First-principles data

Formula; System; Theory; Remark; Defect level for the vertical transition from charge 0 to +1, measured from the germanium valence band edge [eV]; Franck-Condon relaxation energy in charge state +1 after the vertical transition from 0 [eV]; Mass-weighted structural difference between the equilibrium geometries in charge states +1 and 0 [amu^½ Å]
interstitial H near the interface of GeO2 on Ge(111); 1.2 Å into the amorphous GeO2 from interface 1, bonded to 1 O at charge +1, bonded to 1 O at charge -1; HSE06 hybrid DFT; "one site in one model; a metastable level; the H stays a proton, with its electrons on the stack's own atoms; this method missed its lab check; includes rebonding"; -0.05; 0.71; 6.7